DFT (PBEsol) run on Ga2S3 monolayer (α-In2Se3 prototype), -1% in-plane biaxial strain, relaxed starting from a polar phase, metal coordination number 4 in the lower sublayer and 6 in the upper (remark: not checked against measurements) finished: unit cell length a = 3.551 Å, vertical distance between the topmost and bottommost atoms = 5.95 Å, height of the middle anion above the metals' mean = 0.331 Å, vertical 2D polarization (up is positive) = -13.30 pC/m, electrostatic potential difference (top vacuum minus bottom vacuum) = -1.502 V, mean in-plane 2D stress (positive if tensile) = -1.54 N/m
HISS run on Cl_O in amorphous In-Ga-Zn-O (In:Ga:Zn = 1:1:2), O site, original bond lengths In–O 2.04 Å, Zn–O 2.07 Å, Zn–O 2.10 Å, In–O 2.17 Å (remark: a learned potential made the glass; not checked against measurements; one site in one model; includes a lasting rearrangement of the glass) finished: energy of reaction of ½Cl2 with the oxygen vacancy of charge 0 to give a filled site of charge +1 (Fermi level at the bottom of the conduction band, negative if energetically favourable) = -2.04 eV, energy of reaction of ½Cl2 with the oxygen vacancy of charge +2 to give a filled site of charge +1 (Fermi level at the bottom of the conduction band, negative if energetically favourable) = -4.10 eV
r2SCAN meta-GGA run on amorphous InGaZnO4, In atom (neighbours O at 2.03, 2.10, 2.13, 2.13 and 2.30 Å; nearest metal Ga at 2.89 Å; 2.46 Å from the defect) at interstitial H (charge +1; as a hydroxyl; nearest metals In at 2.5 Å, Ga at 2.5 Å, Zn at 2.5 Å, In at 2.5 Å and In at 3.0 Å) (remark: such values missed their lab check, which had only other elements; a learned potential made the glass) finished: indium-115 quadrupolar coupling C_Q = 219 MHz, η_Q = 0.40
r2SCAN+rVV10 + harmonic transition-state theory run on O vacancy near the interface of amorphous HfO2 on monolayer MoS2, 3.1 Å into the amorphous HfO2 from interface 1, total charge +1, reaction: H in the O vacancy → the vacancy + H on a nearby anion (remark: one path at one site in one model; only H's modes are counted; no tunnelling; not checked against measurements) finished: H/D KIE for the forward step at 125 °C = 1.7, H/D KIE for the forward step at 400 °C = 1.5